Simulation summary

α-quartz SiO2, sodium interstitial, total spin moment of 1 μB in the 0 charge state and 0 μB in the -1 charge state, with a metastable structure in the -1 charge state; HISS (remark: one charge is never the lowest (negative U)); mass-weighted displacement ΔQ between the charge states (0/-1): 7.37 amu^½ Å; largest displacement of an atom between the charge states (0/-1): 1.07 Å
sinoite (Si2N2O), vacancy on the oxygen sublattice, μ_tot(q = -1) = 1 μB, μ_tot(q = -2) = 0 μB; HISS; mass-weighted displacement ΔQ between the charge states (-1/-2): 2.58 amu^½ Å; largest displacement of an atom between the charge states (-1/-2): 0.29 Å
4H-SiC, hydrogen interstitial, μ_tot(q = +1) = 0 μB, μ_tot(q = 0) = 1 μB; HSE06 hybrid DFT (remark: one charge is never the lowest (negative U)); mass-weighted displacement ΔQ between the charge states (+1/0): 1.63 amu^½ Å; largest displacement of an atom between the charge states (+1/0): 1.13 Å
baddeleyite-type HfO2, oxygen-site bromine, O site with Hf coordination number 3 and average bond distance 2.08 Å, supercell moment 1 μB for charge +4, 0 μB for charge +3; r2SCAN meta-GGA (remark: it has rearranged away from the named sites; one charge is never the lowest (negative U); one charge would lose its carrier to a band); mass-weighted displacement ΔQ between the charge states (+4/+3): 3.06 amu^½ Å; largest displacement of an atom between the charge states (+4/+3): 0.17 Å
β-Si3N4, silicon-site yttrium, μ_tot(q = 0) = 1 μB, μ_tot(q = -1) = 0 μB; HISS; mass-weighted displacement ΔQ between the charge states (0/-1): 1.16 amu^½ Å; largest displacement of an atom between the charge states (0/-1): 0.11 Å
hexagonal GaN, pair made of nitrogen-site fluorine and a vacancy on the gallium sublattice, μ_tot(q = +1) = 2 μB, μ_tot(q = 0) = 1 μB; HISS (remark: the spin is unsure); mass-weighted displacement ΔQ between the charge states (+1/0): 1.84 amu^½ Å; largest displacement of an atom between the charge states (+1/0): 0.12 Å
diamond cubic Si, pair made of a substitutional gold dopant and a substitutional carbon dopant, μ_tot(q = +1) = 0 μB, μ_tot(q = 0) = 1 μB; DD-r2SCAN; mass-weighted displacement ΔQ between the charge states (+1/0): 1.38 amu^½ Å; largest displacement of an atom between the charge states (+1/0): 0.08 Å
alpha-Al2O3 in R-3c, aluminum-site osmium, μ_tot(q = +2) = 3 μB, μ_tot(q = +1) = 2 μB; HSE06 hybrid DFT; mass-weighted displacement ΔQ between the charge states (+2/+1): 0.96 amu^½ Å; largest displacement of an atom between the charge states (+2/+1): 0.08 Å
InGaZnO4 in P2/m, pair made of a vacancy on the oxygen sublattice and a vacancy on the oxygen sublattice, cation-ordered cell, pair of O sites: 1 Ga + 3 In neighbours, average bond length 2.15 Å, and 1 Ga + 3 In neighbours, average bond length 2.15 Å, M = 1 μB at charge +3, M = 0 μB at charge +2; HISS (remark: one charge is never the lowest (negative U); an unsure charge correction); mass-weighted displacement ΔQ between the charge states (+3/+2): 5.49 amu^½ Å; largest displacement of an atom between the charge states (+3/+2): 0.22 Å